Compound & Symmetry & Method & Result \\
\hline
monoclinic BiGaIn$_2$ & P2$_1$/m & r2SCAN+rVV10 & atomic volume 25.8 Å³ per atom \\
orthorhombic AgRb$_2$H$_3$ & Fmmm & r2SCAN+rVV10 & mean Rb Bader volume 30.5 Å^3; mean Ag Bader volume 29.1 Å^3; mean H Bader volume 15.5 Å^3 \\